DFT results

Formula & Symmetry & Case & Theory & Remark & Result \\
\hline
a single Co adatom on one layer of pseudomorphic Pt on Ru(0001) & - & - & r2SCAN+rVV10 & the added element's arrangement is assumed & dTS(ad–Pt), shortest, lowest-barrier hop 2.41 Å; Δz from the clean surface's topmost atom, at the saddle point of the hop with the lowest activation energy 1.94 Å; q_Bader at the saddle point of the easiest hop 0.60 e; adatom local spin magnetic moment, magnitude, by Hirshfeld analysis at the saddle of the minimum-barrier hop 2.44 Bohr magnetons \\
amorphous MgSiO3 & - & reaction Si-O + H2O → Si-OH + H-O of one molecule with one Si-O bond, at one 1.62 Å bond picked as typical, with the attacked Si bonded to 4 O, and the leaving O to 2 Si at an angle of 122° to the bond & PBE0-D3(BJ) on r2SCAN+rVV10 geometries & a learned potential made the glass; the attacked bond doesn't fully break & theoretical cell bandgap at the Γ point after the reaction 6.20 eV \\
second transition state in the aqueous cleavage of the Zn-O bond of Zn(OH)(H2O)2-OIn(OH)2(H2O) (a cluster model of an oxide of In, Ga, Zn or Sn, such as IGZO or ITO) by H3PO4 & - & 3 further explicit waters, etchant at 1 mol/L, a path on which the metal first binds the new group; at this point: Zn-O breaks & B3LYP-D4/C-PCM & - & length of the Zn–O bond to the leaving group 3.007 Å; unsigned wavenumber of the imaginary mode 77 1/cm \\
Ta₃Be₂ & P4/mbm & at the r2SCAN equilibrium geometry & LAK & - & ballistic-limit conductance per cross-sectional area, current crossing the (001) plane 0.983 ×10¹⁵ S/m²; ballistic-limit conductance per cross-sectional area, current crossing the (100) plane 0.685 ×10¹⁵ S/m²; ballistic-limit conductance per cross-sectional area, current crossing the (110) plane 0.670 ×10¹⁵ S/m²; ballistic-limit conductance per cross-sectional area, current crossing the (101) plane 0.933 ×10¹⁵ S/m²; ballistic-limit conductance per cross-sectional area, current crossing the (111) plane 0.893 ×10¹⁵ S/m² \\